crystal  case  theory  average B–OH bond length [angstrom]  average hydrogen-bond number ⟨N$_{HB}$⟩ (donor: solute, acceptor: outer waters)  mean number of H-bonds accepted by the solute from the outer waters
[B(OH)$_3$] (solvent: water)  trigonal planar, singlet  B3LYP-D4/C-PCM with 12 explicit outer waters  1.372  3  3